According to r2SCAN, a (40-41)-oriented Cu15O8 surface (R-3m) has a surface energy of 0.71 J/m2.